Simulation summary

Calculations on aqueous-phase scission of the germanium–silicon bond in Ge(SiH$_{3}$)(OH)$_{2}$-SiH$_{3}$ (a molecular model for SiGe) by HF (6 additional explicit water molecules, 1 M etchant, associative mechanism) with LC-ωPBE-D3(BJ)/SMD//B3LYP-D4 (remark: this method missed its lab check) yield a free energy of the pre-reaction complex with respect to the isolated reactants at 25 °C of 19.4 kJ/mol, a first transition-state free energy referenced to the reactants at infinite separation (germanium–fluorine bond formation, 25 °C) of 53.9 kJ/mol, a free-energy difference at 25 °C (first intermediate, an adduct, minus separated reactants) of 45.6 kJ/mol, a relative free energy of TS2 at 25 °C (Ge-Si cleavage, separated reactants taken as zero) of 160.4 kJ/mol, a ΔG of the second intermediate vs. separated reactants (bond broken, new group bound to the center, 25 °C) of 154.4 kJ/mol and a G(TS3, 2 H transfers) − ΣG(isolated reactants) at 25 °C of 156.7 kJ/mol. With LC-ωPBE-D3(BJ)/SMD//B3LYP-D4, we obtain for acid hydrolysis of the Si–O bond in the SiO$_{2}$ cluster model SiF$_{3}$-OSiH$_{3}$ by aqueous H$_{3}$O⁺ (4 additional explicit water molecules, 1 M etchant, associative mechanism) (remark: this method missed its lab check; probably too high, as the hydronium must stay beside the bond) a free energy of the pre-reaction complex with respect to the isolated reactants at 25 °C of 28.8 kJ/mol, a first transition-state free energy referenced to the reactants at infinite separation (silicon–oxygen bond formation, 25 °C) of 40.0 kJ/mol, a free-energy difference at 25 °C (first intermediate, an adduct, minus separated reactants) of 34.6 kJ/mol, a free energy of the second transition state (2 hydrogen transfers) with respect to the isolated reactants at 25 °C of 51.5 kJ/mol, a Gibbs free energy change from the separated reactants to the second intermediate, an adduct, at 25 °C of 38.0 kJ/mol and a TS3 free energy vs. free reactants (Si-O bond rupture, 25 °C) of 53.7 kJ/mol. With r2SCAN-D4/SMD//B3LYP-D4, we obtain for wet cleavage of the Si-O bond of Si(CH$_{2}$NH$_{2}$)(OH)$_{2}$-OSiH$_{3}$ by water, no added acid or base (cluster model of a low-k film or silane monolayer) (extra explicit H2O: 3, medium: pure water, mechanism: associative) (remark: this method missed its lab check) a free energy of the pre-reaction complex with respect to the isolated reactants at 25 °C of -14.3 kJ/mol, a G(TS1) − G(separated reactants) for Si–O bond formation with H transfer at 25 °C of 38.2 kJ/mol, a ΔG$_{IM}$ relative to the sum of the isolated reactants (adduct intermediate, T = 25 °C) of 4.5 kJ/mol, a relative free energy of TS2 at 25 °C (Si-O cleavage, separated reactants taken as zero) of 28.7 kJ/mol and a Gibbs free energy of the product complex relative to the separated reactants at 25 °C of -15.7 kJ/mol. Calculations on rupture of the Sc-N linkage in the Sc(OH)$_{2}$(H$_{2}$O)-NHSc(OH)$_{2}$(H$_{2}$O) cluster (a model of ScN) by H$_{2}$O$_{2}$ with its O-O bond intact, in water (3 added explicit waters, c(etchant) = 1 mol/L, via initial addition of the new group to the metal) with PBE0-D3(BJ)/SMD//B3LYP-D4 (remark: this method missed its lab check; includes the metal's uptake of water; the metal may hold too few waters; forms with a further bridge, which can be much lower, were left out) yield a free energy of the pre-reaction complex with respect to the isolated reactants at 25 °C of -56.3 kJ/mol, a G(TS1) − G(separated reactants) for Sc–O bond formation with H transfer at 25 °C of -23.5 kJ/mol, a Gibbs energy with respect to the infinitely separated reactants of the intermediate with the bond intact and a new group other than water coordinated to the metal at 25 °C of -73.3 kJ/mol, a relative Gibbs energy of TS2 (Sc-N cleavage and H transfer, 25 °C, separated reactants = 0) of -25.4 kJ/mol and a Gibbs free energy of the product complex relative to the separated reactants at 25 °C of -125.1 kJ/mol. Calculations on Ge–Ge bond breaking in Ge(GeH$_{3}$)$_{3}$–GeH$_{3}$ by neutral HF accompanied by H$_{3}$O⁺ in aqueous medium, a molecular model of germanium (3 extra explicit water molecules, etchant 1 M with components pre-complexed, dissociative route) with ωB97M-V/C-PCM//B3LYP-D4 (remark: this method missed its lab check) yield a free energy of the pre-reaction complex with respect to the isolated reactants at 25 °C of 62.3 kJ/mol, a Gibbs energy of the first transition state relative to the separated reactants (Ge-Ge breaks and 2 H transfers, 25 °C) of 206.0 kJ/mol, a free-energy change at 25 °C from the separated reactants to the intermediate with the bond broken and the site left vacant of 165.1 kJ/mol, a ΔG(TS2) vs. separated reactants (Ge–F formation, 2 H transfers, 25 °C) of 157.4 kJ/mol and a Gibbs free energy of the product complex relative to the separated reactants at 25 °C of 56.4 kJ/mol. Calculations on the cleavage of the Si–N bond in the cluster model Si(OSiH$_{3}$)$_{2}$(NH$_{2}$)–NHSiH$_{3}$ of silicon oxynitride by two HF in water (1 M pre-complexed etchant, +3 explicit H2O, associative route) with ωB97M-V/SMD//B3LYP-D4 (remark: this method missed its lab check) yield a free energy of the pre-reaction complex with respect to the isolated reactants at 25 °C of 3.5 kJ/mol, a G(TS1) − G(separated reactants) for Si–F bond formation with H transfer at 25 °C of 8.2 kJ/mol, a free-energy difference at 25 °C (first intermediate, an adduct, minus separated reactants) of -30.8 kJ/mol, a free energy of the second transition state (2 hydrogen transfers) with respect to the isolated reactants at 25 °C of -8.7 kJ/mol, a Gibbs free energy change from the separated reactants to the second intermediate, an adduct, at 25 °C of -16.8 kJ/mol and a Gibbs energy of the third reaction intermediate (adduct) minus the summed Gibbs energies of the individual reactants at 25 °C of -82.2 kJ/mol. With PBE0-D3(BJ)/SMD//B3LYP-D4, we obtain for the aqueous cleavage of the Si-O bond of Si(OH)F2-OH by HO2⁻ (keeping its O-O bond) (3 additional explicit water molecules, 1 M etchant, associative mechanism) (remark: this method missed its lab check) a free energy of the pre-reaction complex with respect to the isolated reactants at 25 °C of -38.5 kJ/mol, a first transition-state free energy referenced to the reactants at infinite separation (silicon–oxygen bond formation, 25 °C) of 8.0 kJ/mol, a ΔG$_{IM}$ relative to the sum of the isolated reactants (adduct intermediate, T = 25 °C) of -32.7 kJ/mol, a relative Gibbs energy of TS2 (Si-O cleavage and H transfer, 25 °C, separated reactants = 0) of 38.0 kJ/mol and a Gibbs free energy of the product complex relative to the separated reactants at 25 °C of -12.6 kJ/mol. With PBE0-D3(BJ)/SMD//B3LYP-D4, we obtain for the wet chemical oxidation of the Ge-Si bond in SiGe (cluster model GeH(SiH$_{3}$)(OH)-SiH$_{3}$) by aqueous H$_{2}$SO$_{5}$ (3 extra explicit H2O, preassociated etchant at 1 mol/L, concerted oxidation) (remark: this method missed its lab check) a free energy of the pre-reaction complex with respect to the isolated reactants at 25 °C of 8.4 kJ/mol, a G$_{TS}$ − G$_{reactants}$ (separated reactants) for forming Ge-O and Si-O, breaking Ge-Si and O-O and transferring 3 H, at 25 °C of 73.2 kJ/mol and a Gibbs free energy of the product complex relative to the separated reactants at 25 °C of -435.3 kJ/mol. Calculations on the aqueous cleavage of the Si-O bond of Si(OH)3-OH by water (helped by ethylenediamine) (3 additional explicit water molecules, 1 M etchant, associative mechanism) with ωB97M-V/SMD//B3LYP-D4 (remark: this method missed its lab check) yield a free energy of the pre-reaction complex with respect to the isolated reactants at 25 °C of 1.6 kJ/mol, a G(TS1) − G(separated reactants) for Si–O bond formation with H transfer at 25 °C of 51.3 kJ/mol, a ΔG$_{IM}$ relative to the sum of the isolated reactants (adduct intermediate, T = 25 °C) of 32.6 kJ/mol, a relative Gibbs energy of TS2 at 25 °C (Si-O cleavage and 2 H transfers, separated reactants set to zero) of 51.3 kJ/mol and a Gibbs free energy of the product complex relative to the separated reactants at 25 °C of 1.8 kJ/mol. With LC-ωPBE-D3(BJ)/SMD//B3LYP-D4, we obtain for the aqueous cleavage of the Si-O bond of SiF3-OH by H3PO4 with H3O⁺ (3 further explicit waters, etchant at 1 mol/L, its parts already together, associative path) (remark: this method missed its lab check) a free energy of the pre-reaction complex with respect to the isolated reactants at 25 °C of 29.7 kJ/mol, a first transition-state free energy referenced to the reactants at infinite separation (silicon–oxygen bond formation, 25 °C) of 40.4 kJ/mol, a free-energy difference at 25 °C (first intermediate, an adduct, minus separated reactants) of 11.6 kJ/mol, a ΔG‡(TS2, H transfer) measured from the separated reactants at 25 °C of 38.9 kJ/mol, a Gibbs free energy change from the separated reactants to the second intermediate, an adduct, at 25 °C of 24.9 kJ/mol and a ΔG‡ for Si-O cleavage with H transfer via TS3 measured from the separated reactants at 25 °C of 59.4 kJ/mol. Calculations on water-induced Si–Cl bond scission in the Si(SiH$_{3}$)$_{3}$–Cl cluster model of post-halogen-etch Si in aqueous media (in neat water with 6 additional explicit waters, direct route without adduct formation) with PBE0-D3(BJ)/SMD//B3LYP-D4 (remark: this method missed its lab check) yield a free energy of the pre-reaction complex with respect to the isolated reactants at 25 °C of 26.0 kJ/mol, a relative free energy of the TS (Si-O formation, Si-Cl cleavage and H transfer, separated reactants = 0, 25 °C) of 34.5 kJ/mol and a Gibbs free energy of the product complex relative to the separated reactants at 25 °C of -7.0 kJ/mol. Calculations on the Si-C bond-breaking step in the wet etch of Si(OSiH$_{3}$)$_{2}$(OH)-CH$_{3}$ (cluster model of an organosilicate low-k dielectric) by aqueous OH⁻ with N(CH$_{3}$)$_{4}$⁺ (1 M pre-complexed etchant, +3 explicit H2O, associative route) with LC-ωPBE-D3(BJ)/SMD//B3LYP-D4 (remark: this method missed its lab check) yield a free energy of the pre-reaction complex with respect to the isolated reactants at 25 °C of -17.0 kJ/mol, a first transition-state free energy referenced to the reactants at infinite separation (silicon–oxygen bond formation, 25 °C) of 55.3 kJ/mol, a ΔG$_{IM}$ relative to the sum of the isolated reactants (adduct intermediate, T = 25 °C) of 26.1 kJ/mol, a Gibbs free energy change ΔG on going from the separated reactants to the second TS (Si–C scission and hydrogen transfer) at 25 °C of 137.1 kJ/mol and a Gibbs free energy of the product complex relative to the separated reactants at 25 °C of -97.6 kJ/mol. Calculations on aqueous-phase scission of the silicon–germanium bond in SiH$_{2}$(GeH$_{3}$)-GeH$_{3}$ (a molecular model for SiGe) by the OH⁻ ion (4 additional explicit water molecules, 1 M etchant, associative mechanism) with ωB97M-V/C-PCM//B3LYP-D4 (remark: this method missed its lab check) yield a free energy of the pre-reaction complex with respect to the isolated reactants at 25 °C of 40.0 kJ/mol, a first transition-state free energy referenced to the reactants at infinite separation (silicon–oxygen bond formation, 25 °C) of 46.8 kJ/mol, a free-energy difference at 25 °C (first intermediate, an adduct, minus separated reactants) of 20.7 kJ/mol, a ΔG of the second intermediate vs. separated reactants (bond broken, new group bound to the center, 25 °C) of 12.0 kJ/mol, a G(TS3, H transfer) − G(isolated reactants) at 25 °C of 17.8 kJ/mol and a Gibbs free energy of the product complex relative to the separated reactants at 25 °C of -58.2 kJ/mol. Calculations on the aqueous cleavage of the Si-Ge bond of Si(OH)2-Ge on an edge of a ten-atom cage cut from silicon and capped with H, as on a (100) face, with Si elsewhere (a cluster model of SiGe) by HF2⁻ (3 additional explicit water molecules, 1 M etchant, associative mechanism) with ωB97M-V/C-PCM//B3LYP-D4 (remark: this method missed its lab check) yield a free energy of the pre-reaction complex with respect to the isolated reactants at 25 °C of 9.8 kJ/mol, a first transition-state free energy referenced to the reactants at infinite separation (silicon–fluorine bond formation, 25 °C) of 41.0 kJ/mol, a free-energy difference at 25 °C (first intermediate, an adduct, minus separated reactants) of 17.3 kJ/mol, a relative free energy of TS2 at 25 °C (Si-Ge cleavage, separated reactants taken as zero) of 18.7 kJ/mol, a ΔG of the second intermediate vs. separated reactants (bond broken, new group bound to the center, 25 °C) of 0.8 kJ/mol and a G(TS3, H transfer) − G(isolated reactants) at 25 °C of 18.6 kJ/mol. Calculations on the aqueous oxidation of the Al-P bond of Al(OH)2(H2O)-PH2 (a cluster model of AlP) by H2O2 (3 further explicit waters, etchant at 1 mol/L, multistep oxidation) with ωB97M-V/SMD//B3LYP-D4 (remark: this method missed its lab check; includes the metal's uptake of water; the metal may hold too few waters) yield a free energy of the pre-reaction complex with respect to the isolated reactants at 25 °C of -6.5 kJ/mol, a Gibbs energy at 25 °C of the hydrogen-transfer transition state TS1 with respect to the infinitely separated reactants of 42.3 kJ/mol, a Gibbs free energy of Int-1 referenced to reactants at infinite separation, bond whole, no new group besides water on the metal, T = 25 °C of -18.4 kJ/mol, a Gibbs energy at 25 °C of the second transition state, where the aluminum–oxygen bond forms, referenced to infinitely separated reactants of -15.5 kJ/mol, a ΔG(IM2) relative to isolated reactants (bond unbroken, new metal-bound group other than H₂O, T = 25 °C) of -32.7 kJ/mol and a G(TS3, 2 H transfers) − ΣG(isolated reactants) at 25 °C of -13.2 kJ/mol. Calculations on the aqueous cleavage of the Ge-H bond of GeH2(SiH3)-H (a cluster model of SiGe) by NH2O⁻ (3 further explicit waters, etchant at 1 mol/L, associative path) with r2SCAN-D4/SMD//B3LYP-D4 (remark: this method missed its lab check) yield a free energy of the pre-reaction complex with respect to the isolated reactants at 25 °C of 29.1 kJ/mol, a ΔG$_{IM}$ relative to the sum of the isolated reactants (adduct intermediate, T = 25 °C) of 79.7 kJ/mol, a relative Gibbs energy of TS2 (Ge-H cleavage and H transfer, 25 °C, separated reactants = 0) of 110.5 kJ/mol and a Gibbs free energy of the product complex relative to the separated reactants at 25 °C of 21.6 kJ/mol. Calculations on the aqueous cleavage of the Si-H bond of Si(OH)3-H by F⁻ with NH4⁺ (1 M pre-complexed etchant, +3 explicit H2O, associative route) with ωB97M-V/SMD//B3LYP-D4 (remark: this method missed its lab check) yield a free energy of the pre-reaction complex with respect to the isolated reactants at 25 °C of 13.5 kJ/mol, a first transition-state free energy referenced to the reactants at infinite separation (silicon–fluorine bond formation, 25 °C) of 32.8 kJ/mol, a ΔG$_{IM}$ relative to the sum of the isolated reactants (adduct intermediate, T = 25 °C) of 26.2 kJ/mol, a relative Gibbs energy of TS2 (Si-H cleavage and H transfer, 25 °C, separated reactants = 0) of 76.1 kJ/mol and a Gibbs free energy of the product complex relative to the separated reactants at 25 °C of -66.7 kJ/mol. With ωB97M-V/SMD//B3LYP-D4, we obtain for the aqueous cleavage of the Si-O bond of Si(OH)2-O in the ring Si(OH)2O(SiH2O)3 (a cluster model of SiO2) by HF with HCl (3 further explicit waters, etchant at 1 mol/L, its parts already together, associative path) (remark: this method missed its lab check) a free energy of the pre-reaction complex with respect to the isolated reactants at 25 °C of 21.5 kJ/mol, a G(TS1) − ΣG(isolated reactants) at 25 °C (Si–F bond formation and 3 H transfers) of 51.7 kJ/mol, a free-energy difference at 25 °C (first intermediate, an adduct, minus separated reactants) of 15.0 kJ/mol, a ΔG‡(TS2, H transfer) measured from the separated reactants at 25 °C of 53.7 kJ/mol, a Gibbs free energy change from the separated reactants to the second intermediate, an adduct, at 25 °C of 43.7 kJ/mol and a Gibbs energy of the third reaction intermediate (adduct) minus the summed Gibbs energies of the individual reactants at 25 °C of 40.1 kJ/mol. With ωB97M-V/SMD//B3LYP-D4, we obtain for aqueous-phase scission of the silicon–nitrogen bond in Si(CH$_{2}$SiH$_{3}$)(OH)$_{2}$-NHSiH$_{3}$ (a molecular model for SiCN) by the H$_{2}$F$_{3}$⁻ ion (3 additional explicit water molecules, 1 M etchant, associative mechanism) (remark: this method missed its lab check) a free energy of the pre-reaction complex with respect to the isolated reactants at 25 °C of 29.9 kJ/mol, a first transition-state free energy referenced to the reactants at infinite separation (silicon–fluorine bond formation, 25 °C) of 53.6 kJ/mol, a ΔG$_{IM}$ relative to the sum of the isolated reactants (adduct intermediate, T = 25 °C) of -3.5 kJ/mol and a Gibbs free energy of the product complex relative to the separated reactants at 25 °C of -37.3 kJ/mol. With ωB97M-V/SMD//B3LYP-D4, we obtain for the breaking of the silicon-silicon bond in Si(SiH$_{3}$)(OH)$_{2}$-SiH$_{3}$ (a molecular model of silicon) by the OH⁻ ion in water (2 additional explicit water molecules, 1 M etchant, associative mechanism) (remark: this method missed its lab check) a free energy of the pre-reaction complex with respect to the isolated reactants at 25 °C of -24.0 kJ/mol, a first transition-state free energy referenced to the reactants at infinite separation (silicon–oxygen bond formation, 25 °C) of 20.1 kJ/mol, a free-energy difference at 25 °C (first intermediate, an adduct, minus separated reactants) of -0.9 kJ/mol, a ΔG(separated reactants → TS2) for Si–Si bond cleavage at 25 °C of 1.7 kJ/mol, a ΔG of the second intermediate vs. separated reactants (bond broken, new group bound to the center, 25 °C) of -32.1 kJ/mol and a G(TS3, H transfer) − G(isolated reactants) at 25 °C of -29.2 kJ/mol. With r2SCAN-D4/SMD//B3LYP-D4, we obtain for aqueous-phase scission of the gallium–nitrogen bond in Ga(NH$_{2}$)$_{2}$(NH$_{3}$)-NHGa(NH$_{2}$)$_{2}$(NH$_{3}$) (a molecular model for GaN) by H$_{3}$PO$_{4}$ (3 added explicit waters, c(etchant) = 1 mol/L, via initial addition of the new group to the metal) (remark: this method missed its lab check; includes the metal's uptake of water; the metal may hold too few waters; forms with a further bridge, which can be much lower, were left out) a free energy of the pre-reaction complex with respect to the isolated reactants at 25 °C of -267.8 kJ/mol, a first transition-state free energy referenced to the reactants at infinite separation (gallium–oxygen bond formation, 25 °C) of -248.6 kJ/mol, a Gibbs energy with respect to the infinitely separated reactants of the intermediate with the bond intact and a new group other than water coordinated to the metal at 25 °C of -295.1 kJ/mol, a relative free energy of TS2 at 25 °C (Ga-N cleavage, separated reactants taken as zero) of -252.8 kJ/mol and a Gibbs free energy of the product complex relative to the separated reactants at 25 °C of -298.6 kJ/mol. With ωB97M-V/SMD//B3LYP-D4, we obtain for the aqueous cleavage of the Si-Si bond of SiH3-SiH3 (a cluster model of silicon) by F⁻ (no further explicit waters, etchant at 1 mol/L, associative path) (remark: this method missed its lab check; with so few waters the separated reactants lie too high, so the etchant seems too reactive) a free energy of the pre-reaction complex with respect to the isolated reactants at 25 °C of 12.6 kJ/mol, a first transition-state free energy referenced to the reactants at infinite separation (silicon–fluorine bond formation, 25 °C) of 18.6 kJ/mol, a ΔG$_{IM}$ relative to the sum of the isolated reactants (adduct intermediate, T = 25 °C) of -27.2 kJ/mol and a Gibbs free energy of the product complex relative to the separated reactants at 25 °C of 5.7 kJ/mol. With r2SCAN-D4/SMD//B3LYP-D4, we obtain for the breaking of the silicon-silicon bond in SiH$_{2}$(SiH$_{3}$)-SiH$_{3}$ (a molecular model of silicon) by the OH⁻ ion in water (2 additional explicit water molecules, 1 M etchant, associative mechanism) (remark: this method missed its lab check) a free energy of the pre-reaction complex with respect to the isolated reactants at 25 °C of 30.1 kJ/mol, a first transition-state free energy referenced to the reactants at infinite separation (silicon–oxygen bond formation, 25 °C) of 38.2 kJ/mol, a free-energy difference at 25 °C (first intermediate, an adduct, minus separated reactants) of 24.3 kJ/mol, a ΔG(separated reactants → TS2) for Si–Si bond cleavage at 25 °C of 41.1 kJ/mol, a ΔG of the second intermediate vs. separated reactants (bond broken, new group bound to the center, 25 °C) of 26.8 kJ/mol and a G(TS3, H transfer) − G(isolated reactants) at 25 °C of 20.0 kJ/mol. With DLPNO-CCSD(T)/CBS//B3LYP-D4 plus ωB97M-V/SMD solvation, we obtain for H$_{3}$PO$_{4}$-mediated Si–N bond cleavage in the SiF$_{3}$-N(SiH$_{3}$)$_{2}$ cluster model of SiN_x in water (no further explicit waters, etchant at 1 mol/L, associative path) (remark: this method missed its lab check) a free energy of the pre-reaction complex with respect to the isolated reactants at 25 °C of 33.1 kJ/mol, a first transition-state free energy referenced to the reactants at infinite separation (silicon–oxygen bond formation, 25 °C) of 38.7 kJ/mol, a free-energy difference at 25 °C (first intermediate, an adduct, minus separated reactants) of 32.0 kJ/mol, a ΔG‡(TS2, H transfer) measured from the separated reactants at 25 °C of 54.0 kJ/mol, a Gibbs free energy change from the separated reactants to the second intermediate, an adduct, at 25 °C of 20.2 kJ/mol and a TS3 free energy vs. free reactants (Si-N bond rupture, 25 °C) of 32.2 kJ/mol. Calculations on Si–Ge bond cleavage in SiH(GeH$_{3}$)(OH)-GeH$_{3}$ (SiGe cluster model) by HF$_{2}$⁻ and NH$_{4}$⁺ in aqueous solution (1 M pre-complexed etchant, +3 explicit H2O, associative route) with r2SCAN-D4/SMD//B3LYP-D4 (remark: this method missed its lab check) yield a free energy of the pre-reaction complex with respect to the isolated reactants at 25 °C of 18.0 kJ/mol, a first transition-state free energy referenced to the reactants at infinite separation (silicon–fluorine bond formation, 25 °C) of 52.5 kJ/mol, a free-energy difference at 25 °C (first intermediate, an adduct, minus separated reactants) of 30.3 kJ/mol, a relative free energy of TS2 at 25 °C (Si-Ge cleavage, separated reactants taken as zero) of 52.0 kJ/mol, a ΔG of the second intermediate vs. separated reactants (bond broken, new group bound to the center, 25 °C) of 36.9 kJ/mol and a G(TS3, 3 H transfers) − ΣG(isolated reactants) at 25 °C of 31.9 kJ/mol. With LC-ωPBE-D3(BJ)/SMD//B3LYP-D4, we obtain for Si-Ge bond breaking by H2O in the water-solvated Si(GeH$_{3}$)(SiH$_{3}$)(OH)-GeH$_{3}$ cluster model of SiGe (in neat water with 3 additional explicit waters, direct route without adduct formation) (remark: this method missed its lab check) a free energy of the pre-reaction complex with respect to the isolated reactants at 25 °C of 12.2 kJ/mol, a Gibbs energy of the first transition state relative to the separated reactants (Si-O forms, Si-Ge breaks and 2 H transfers, 25 °C) of 99.9 kJ/mol, a Gibbs free energy change from the separated reactants to the bond-cleaved intermediate bearing a new group on the central atom at 25 °C of 86.4 kJ/mol, a free energy of the second transition state (2 hydrogen transfers) with respect to the isolated reactants at 25 °C of 87.9 kJ/mol and a Gibbs free energy of the product complex relative to the separated reactants at 25 °C of -56.9 kJ/mol. With PBE0-D3(BJ)/SMD//B3LYP-D4, we obtain for acid hydrolysis of the Ge–O bond in the GeO$_{2}$ cluster model Ge(OGeH$_{3}$)$_{2}$(OH)-OGeH$_{3}$ by aqueous H$_{3}$O⁺ (3 additional explicit water molecules, 1 M etchant, associative mechanism) (remark: this method missed its lab check; probably too high, as the hydronium must stay beside the bond) a free energy of the pre-reaction complex with respect to the isolated reactants at 25 °C of 11.1 kJ/mol, a G(TS1) − G(separated reactants) for Ge–O bond formation with H transfer at 25 °C of 42.7 kJ/mol, a free-energy difference at 25 °C (first intermediate, an adduct, minus separated reactants) of 39.2 kJ/mol, a Gibbs free energy change from the separated reactants to the second intermediate, an adduct, at 25 °C of 40.5 kJ/mol, a Gibbs energy of the third reaction intermediate (adduct) minus the summed Gibbs energies of the individual reactants at 25 °C of 51.8 kJ/mol and a G(INT4, adduct) − G(separated reactants) at 25 °C of 45.4 kJ/mol. Calculations on Hf-O bond breaking by H2O in the water-solvated HfF$_{3}$-OHf(OH)$_{3}$ cluster model of HfO$_{2}$ (hydrolysis in pure H₂O, 3 explicit waters in addition to the reactants) with ωB97M-V/SMD//B3LYP-D4 (remark: this method missed its lab check; includes the metal's uptake of water; the metal may hold too few waters; forms with a further bridge, which can be much lower, were left out) yield a free energy of the pre-reaction complex with respect to the isolated reactants at 25 °C of -142.3 kJ/mol, a ΔG(separated reactants → TS) at 25 °C for Hf–O rupture of -78.5 kJ/mol and a Gibbs free energy of the product complex relative to the separated reactants at 25 °C of -94.4 kJ/mol. Calculations on the aqueous cleavage of the Si-N bond of SiCl(OH)2-NHSiH3 (a cluster model of nitride with leftover Cl) by H3PO4 with H3O⁺ (1 M pre-complexed etchant, +3 explicit H2O, associative route) with ωB97M-V/SMD//B3LYP-D4 (remark: this method missed its lab check) yield a free energy of the pre-reaction complex with respect to the isolated reactants at 25 °C of 27.9 kJ/mol, a first transition-state free energy referenced to the reactants at infinite separation (silicon–oxygen bond formation, 25 °C) of 32.8 kJ/mol, a ΔG$_{IM}$ relative to the sum of the isolated reactants (adduct intermediate, T = 25 °C) of 5.6 kJ/mol, a relative free energy of TS2 at 25 °C (Si-N cleavage, separated reactants taken as zero) of 28.2 kJ/mol and a Gibbs free energy of the product complex relative to the separated reactants at 25 °C of -33.7 kJ/mol. With LC-ωPBE-D3(BJ)/SMD//B3LYP-D4, we obtain for the aqueous cleavage of the Ge-Ge bond of GeH2(GeH3)-GeH3 (a cluster model of germanium) by F⁻ (4 further explicit waters, etchant at 1 mol/L, direct path with no adduct) (remark: this method missed its lab check) a free energy of the pre-reaction complex with respect to the isolated reactants at 25 °C of 18.8 kJ/mol, a free energy of the first intermediate with respect to the isolated reactants, bond cleaved and a new group attached to the central atom, 25 °C of 154.2 kJ/mol, a ΔG of the second intermediate vs. separated reactants (bond broken, new group bound to the center, 25 °C) of 154.5 kJ/mol, a G(TS3, H transfer) − G(isolated reactants) at 25 °C of 166.6 kJ/mol and a Gibbs free energy of the product complex relative to the separated reactants at 25 °C of 58.4 kJ/mol. With ωB97M-V/SMD//B3LYP-D4, we obtain for acid hydrolysis of the In–As bond in the InAs cluster model In(OH)$_{2}$(H$_{2}$O)-AsH$_{2}$ by aqueous H$_{3}$O⁺ (no explicit water beyond the model, etchant concentration 1 mol·L⁻¹, hydrolysis mechanism) (remark: this method missed its lab check; includes the metal's uptake of water; the metal may hold too few waters; with so few waters the separated reactants lie too high, so the etchant seems too reactive) a free energy of the pre-reaction complex with respect to the isolated reactants at 25 °C of -99.3 kJ/mol, a G(TS1) − G(separated reactants), 2 H transfers, 25 °C of 25.3 kJ/mol, a relative Gibbs free energy of the intermediate at 25 °C (bond not yet cleaved, nothing new on the metal centre apart from water, separated reactants = 0) of -47.8 kJ/mol, a relative free energy of TS2 at 25 °C (In-As cleavage, separated reactants taken as zero) of -9.5 kJ/mol and a Gibbs free energy of the product complex relative to the separated reactants at 25 °C of -12.4 kJ/mol. With ωB97M-V/C-PCM//B3LYP-D4, we obtain for the aqueous cleavage of the Si-C bond of SiF3-CH=CH2 (a cluster model of a low-k film, as made or after a plasma) by acid hydrolysis with H3O⁺ (3 additional explicit water molecules, 1 M etchant, associative mechanism) (remark: this method missed its lab check; probably too high, as the hydronium must stay beside the bond) a free energy of the pre-reaction complex with respect to the isolated reactants at 25 °C of 44.9 kJ/mol, a ΔG$_{IM}$ relative to the sum of the isolated reactants (adduct intermediate, T = 25 °C) of 73.9 kJ/mol, a Gibbs energy of the second transition state relative to the separated reactants (Si-O forms, Si-C breaks and 2 H transfers, 25 °C) of 161.4 kJ/mol and a Gibbs free energy of the product complex relative to the separated reactants at 25 °C of -22.2 kJ/mol.